crystal; space group; theory; result
TiCrH; Amm2; MACE-MPA-0 (machine-learned potential); "G_VRH 56.48 GPa; aggregate Young's modulus Y (VRH) 151.0 GPa; polycrystalline Poisson's ratio ν (Hill average) 0.337; longitudinal wave velocity of the polycrystalline aggregate 6.385 km s⁻¹; transverse acoustic velocity v_T in polycrystalline form 3.170 km s⁻¹; Debye temperature derived from elastic moduli 492.7 K"
ZrTiSi2O8; P3; PET-MAD-S 1.6+D3(BJ) (machine-learned potential); atomic volume 19.2 A^3/atom